Calculated properties

Q: What does DFT (r2SCAN) give for rhombohedral barium gold silicide BaAu3Si (space group R3m)?
A: The average QTAIM atomic volume of Ba is 25.2 Å3, the average QTAIM atomic volume of Au is 26.4 Å3 and the average QTAIM atomic volume of Si is 12.1 Å3.

Q: What does r2SCAN+rVV10 give for monoclinic Sb2O2(CO3) (space group Cm)?
A: The average QTAIM atomic volume of Sb is 19.4 Å3, the average QTAIM atomic volume of C is 3.4 Å3 and the average QTAIM atomic volume of O is 14.1 Å3.

Q: What does DFT (r2SCAN) give for Na2Gd2Ti3O10 (space group I4/mmm)?
A: The average QTAIM atomic volume of Na is 9.2 Å3, the average QTAIM atomic volume of Gd is 14.5 Å3, the average QTAIM atomic volume of Ti is 6.6 Å3 and the average QTAIM atomic volume of O is 13.7 Å3.

Q: What does DFT (r2SCAN) give for tetragonal intermetallic Ba2Zn3Al4Sn (space group P-4m2)?
A: The average QTAIM atomic volume of Ba is 26.6 Å3, the average QTAIM atomic volume of Zn is 24.0 Å3, the average QTAIM atomic volume of Al is 18.7 Å3 and the average QTAIM atomic volume of Sn is 33.0 Å3.

Q: What does DFT (r2SCAN) give for triclinic K4Na2Pd(HIO6)2·8H2O (space group P-1)?
A: The average QTAIM atomic volume of K is 20.1 Å3, the average QTAIM atomic volume of Na is 8.5 Å3, the average QTAIM atomic volume of Pd is 18.5 Å3, the average QTAIM atomic volume of H is 1.7 Å3, the average QTAIM atomic volume of I is 8.7 Å3 and the average QTAIM atomic volume of O is 17.0 Å3.

Q: What does DFT (r2SCAN) give for monoclinic calcium copper phosphide Ca2CuP2 (space group C2/m)?
A: The average QTAIM atomic volume of Ca is 13.8 Å3, the average QTAIM atomic volume of Cu is 16.8 Å3 and the average QTAIM atomic volume of P is 28.2 Å3.

Task: estimate the DFT (r2SCAN) result for monoclinic silver manganese chromium selenide Ag2MnCr2Se6 (space group C2/m).
Answer: average QTAIM atomic volume of Ag 20.6 Å3, average QTAIM atomic volume of Mn 10.5 Å3, average QTAIM atomic volume of Cr 10.7 Å3 and average QTAIM atomic volume of Se 27.1 Å3

Task: estimate the r2SCAN+U result for tetragonal BaCuCm2O5 (space group P4/mbm).
Answer: average QTAIM atomic volume of Ba 22.6 Å3, average QTAIM atomic volume of Cu 11.4 Å3, average QTAIM atomic volume of Cm 16.0 Å3 and average QTAIM atomic volume of O 12.6 Å3

Task: estimate the DFT (r2SCAN) result for tetragonal intermetallic Mg2AgAu (space group P4/mmm).
Answer: average QTAIM atomic volume of Mg 6.0 Å3, average QTAIM atomic volume of Ag 28.5 Å3 and average QTAIM atomic volume of Au 30.6 Å3

Task: estimate the DFT (r2SCAN) result for tetragonal yttrium gold germanide Y2AuGe2 (space group P4/mbm).
Answer: average QTAIM atomic volume of Y 16.0 Å3, average QTAIM atomic volume of Au 28.3 Å3 and average QTAIM atomic volume of Ge 23.2 Å3

Q: What does DFT (r2SCAN) give for orthorhombic barium strontium zirconium oxide BaSrZr2O6 (space group Cmmm)?
A: The average QTAIM atomic volume of Ba is 22.1 Å3, the average QTAIM atomic volume of Sr is 17.4 Å3, the average QTAIM atomic volume of Zr is 9.8 Å3 and the average QTAIM atomic volume of O is 14.3 Å3.

Task: estimate the DFT (r2SCAN) result for rhombohedral scandium hafnium niobium nitride Sc3Hf4NbN8 (space group R-3m).
Answer: average QTAIM atomic volume of Sc 8.8 Å3, average QTAIM atomic volume of Hf 10.7 Å3, average QTAIM atomic volume of Nb 12.6 Å3 and average QTAIM atomic volume of N 12.5 Å3

Q: What does DFT (r2SCAN) give for tetragonal intermetallic Nb4FeGa (space group P4/mcc)?
A: The average QTAIM atomic volume of Nb is 16.9 Å3, the average QTAIM atomic volume of Fe is 15.0 Å3 and the average QTAIM atomic volume of Ga is 17.2 Å3.

Q: What does DFT (r2SCAN) give for cubic cesium sodium thallium fluoride Cs2NaTlF6 (space group Fm-3m)?
A: The average QTAIM atomic volume of Cs is 32.4 Å3, the average QTAIM atomic volume of Na is 8.2 Å3, the average QTAIM atomic volume of Tl is 14.5 Å3 and the average QTAIM atomic volume of F is 15.7 Å3.

Task: estimate the r2SCAN+rVV10 result for AgIn2Po3At (space group Cm).
Answer: average QTAIM atomic volume of Ag 27.0 Å3, average QTAIM atomic volume of In 27.1 Å3, average QTAIM atomic volume of Po 45.7 Å3 and average QTAIM atomic volume of At 52.6 Å3

Task: estimate the r2SCAN+U result for KCoP3O9 (space group P-6c2).
Answer: average QTAIM atomic volume of K 20.1 Å3, average QTAIM atomic volume of Co 9.2 Å3, average QTAIM atomic volume of P 2.9 Å3 and average QTAIM atomic volume of O 16.2 Å3